a free-standing ZrO$_2$ slab (parent phase: tetragonal P42/nmc, orientation: (100), cation layers: 8) (indices w.r.t. 3.6×3.6×5.2 Å cell, O swapped for 2 F on both sides, 3× per side per 37 Å²) was studied in r2SCAN+rVV10 (remark: not checked against measurements; it may have no barrier to the lower form; only metastable), where its bond length averaged over cation layer 1 counting inward from the surface with the higher vacuum level E$_{vac}$ equals 2.062 Å, its bond length averaged over cation layer 2 counting inward from the surface with the higher vacuum level E$_{vac}$ equals 2.156 Å, its bond length averaged over cation layer 3 counting inward from the surface with the higher vacuum level E$_{vac}$ equals 2.153 Å, its bond length averaged over cation layer 4 counting inward from the surface with the higher vacuum level E$_{vac}$ equals 2.161 Å, its bond length averaged over cation layer 5 counting inward from the surface with the higher vacuum level E$_{vac}$ equals 2.163 Å and its bond length averaged over cation layer 6 counting inward from the surface with the higher vacuum level E$_{vac}$ equals 2.176 Å.
Within r2SCAN+rVV10, an isolated slab with 6 metal-atom layers built from bulk ferroelectric Pca21 HfO$_2$ in the (010) orientation (bulk P along [001], H$_2$O surface density of 1 per 26 Å² on each of the two faces) (remark: not checked against measurements) is found to have a bond length averaged over cation layer 1 as counted from each of the two surfaces of 2.097 Å, a bond length averaged over cation layer 2 as counted from each of the two surfaces of 2.131 Å and a bond length averaged over cation layer 3 as counted from each of the two surfaces of 2.134 Å.
Within r2SCAN+rVV10, a free-standing (100) film of 6 cation layers cut from polar orthorhombic (Pca21) Hf0.5Zr0.5O2 (polar axis c, Hf and Zr in alternate planes, with 1 H2O taken up on each face per 26 Å² cell) (remark: not checked against measurements) is found to have an average bond length in cation layer 1 from the positive polar surface of 2.112 Å, an average bond length in cation layer 2 from the positive polar surface of 2.133 Å, an average bond length in cation layer 3 from the positive polar surface of 2.137 Å, an average bond length in cation layer 4 from the positive polar surface of 2.137 Å, an average bond length in cation layer 5 from the positive polar surface of 2.132 Å and an average bond length in cation layer 6 from the positive polar surface of 2.108 Å.